When the sulfur vacancy with an added fluorine atom near the interface of amorphous HfO2 deposited on monolayer MoS2 (1.5 Å into the monolayer MoS2 from interface 1) is calculated with r²SCAN+rVV10 (remark: one site in one model; shallow levels aren't counted), the q_stable at EF = EV(monolayer MoS2) is 1 e and the charge state with the lowest formation energy for EF at the CBM of ML MoS2 is 0.00 e.
We ran r²SCAN+rVV10 on interstitial H near the interface of amorphous SiO2 on monolayer MoS2 (7.7 Å into the amorphous SiO2 from interface 2, bonded to 1 O at charge +1, bonded to 1 Si at charge -1) (remark: one site in one model; shallow levels aren't counted) and found that its q_stable at EF = EV(monolayer MoS2) is 1 e and its charge state with the lowest formation energy for EF at the CBM of ML MoS2 is -1 e.